Computed values

Task: estimate the ωB97M-V/SMD//B3LYP-D4 with 12 explicit outer waters result for [Pd(CH3N5)(OH)(H2O)2]+ (solvent: water) (square planar, singlet, ligand bound by 1 ring N, protonated at ring N; ligand, in any protonation state: 5-aminotetrazolate).
Answer: net IAO charge on the outer-sphere waters 0.26 e

Q: What does PBE0-D3(BJ)//ωB97X-D3(BJ) give for gaseous ZnMe(OMe) (name: methoxo(methyl)zinc) (remark: not checked against measurements; the ion is at best metastable)?
A: The EA_adiab is -0.08 eV and the VDE (anion) is 0.71 eV.